Calculated properties

Compound, Case, Theory, Remark, Result
breaking of the Si–F bond in Si(OH)3-F by aqueous OH⁻, "no additional explicit waters, 1 M etchant, associative pathway", r2SCAN-D4/SMD//B3LYP-D4, this method missed its lab check; with so few waters the barrier may be far off, "effective activation Gibbs energy at 25 °C (maximum rise above the lowest preceding minimum, reactants included) 56.0 kJ/mol; log10 of the Eyring rate constant per bond (s⁻¹) at 25 °C and 1 M etchant 3.0"
hydrolysis of SiH(CH3)2-OSiH3 at the Si-O bond by H2O in water (cluster model of a silylated oxide or low-k film), "pure water, 3 explicit water molecules added, direct reaction, no adduct formed", PBE0-D3(BJ)/SMD//B3LYP-D4, this method missed its lab check, "effective activation Gibbs energy at 25 °C (maximum rise above the lowest preceding minimum, reactants included) 114.6 kJ/mol; log10(k_Eyring/s⁻¹) per bond at 25 °C in pure water -7.3"